Al12As9SbP2 in Pm; DFT-HSE06 (remark: doubtful: it includes the strain energy of another functional's geometry); ΔE_mix vs. Pmm2 Al4As3Sb and Pmm2 Al4As3P 3.874 meV/atom